## (010) Pb3S2Se surface in Immm, orthorhombic, 12.0 Å thick
r2SCAN+rVV10 results
ionization energy: 4.62 eV

## tungsten digermanide (WGe2) in I4/mmm, tetragonal, (100)-oriented surface, 11.6 Å thick
GGA-PBEsol results
average nearest-neighbor distance: 2.640 Å
vertical distance between the film's topmost and bottommost nuclei: 10.04 Å
shortest interatomic distance: 2.552 Å

## cubic barium zirconate, neutral missing barium atom, 40-site supercell, all Δμ = 0 relative to the elemental phases
PW91 results
remark: doubtful: it includes the strain energy of another functional's geometry
formation enthalpy: 8.04 eV

## zirconium nitride (ZrN) in P63/mmc, hexagonal, neutral missing nitrogen atom, simulation box of 36 atoms
GGA-PBEsol results
density of states N(E) averaged over approximately EF ± 0.4 eV: 0.291 states/eV per atom

## BiSbSe2I2 in P21/m, monoclinic, sheet, thickness 1 layer
PBE+D3(BJ) results
ionization energy: 5.84 eV

## NaSnP in P63mc, (11-20) surface, 3.8 Å film
r²SCAN results
E_vac − E_CBM: 3.07 eV

## ScAlN2 in P4/mmm, tetragonal, neutral missing nitrogen atom (next to 2 Al and 4 Sc), 32-site supercell, all Δμ = 0 relative to the elemental phases
MACE-MPA-0+D3(BJ) (machine-learned potential) results
formation enthalpy: 2.90 eV

## Bi2Sb4Se3Te6 in C2/m, monoclinic, sheet, thickness 1 layer
r2SCAN+D4 results
remark: doubtful: it includes the strain energy of another functional's geometry
enthalpy of formation: -0.20 eV/atom